First-principles data

compound; space group; case; functional; result
FeCd₂Ag; P4/mmm; +3% equibiaxial strain in (001); GGA-PBEsol; lowest optical phonon at the zone centre (negative if imaginary) 89.04 cm⁻¹
HgZnTe2; I-42d; -; r2SCAN meta-GGA; "lowest optical phonon at the zone centre (negative if imaginary) 26.81 cm⁻¹; mean lattice thermal conductivity at 300 K 1.422 W/(m K); lattice thermal conductivity across the c axis at 300 K 1.410 W/(m K); mean lattice thermal conductivity at 300 K with a single isotope of each element 1.430 W/(m K)"
L12 NbIr₃; -; +3% uniaxial deformation along [111]; r2SCAN meta-GGA; lowest optical phonon at the zone centre (negative if imaginary) 112.6 cm⁻¹
Ra₄SrO₅; I4/m; -; PET-MAD-S 1.6 (machine-learned potential); lowest optical phonon at the zone centre (negative if imaginary) -42.16 cm⁻¹